crystal; system; method; minimum Mn-Mo distance from the solute [Å]; Bader charge of the Mn solute [e]; Hirshfeld magnetic moment of the Mn solute [μB]; Voronoi volume of the Mn solute [Å³]
Mn at the Σ13 (431)[-111] symmetric tilt grain boundary in bcc Mo; ground-state solute position, one solute per 1.01 nm² of boundary; r²SCAN; 2.45; -0.07; 2.72; 15.1